First-principles data

Calculations on a surface Co atom (bonded to 9 Co, and to C of the adsorbate; 0.2 Å above the adsorbate-free surface's top heavy atom; one of 3 alike) beside intact adsorbed tricarbonyl(1,3-cyclohexadiene)ruthenium on uncovered (0001) face of cobalt (at a coverage of 1.19/nm²) with PBEsol ΔSCF on r2SCAN+rVV10 geometries (remark: its lab check passed, but had no case like this; its calibration, in a metal, may not carry over; about the mean of a spin-split line) yield a Co 2p3/2 core-level binding energy (CLBE, Fermi-level reference, aligned to one measured peak) of 778.26 eV.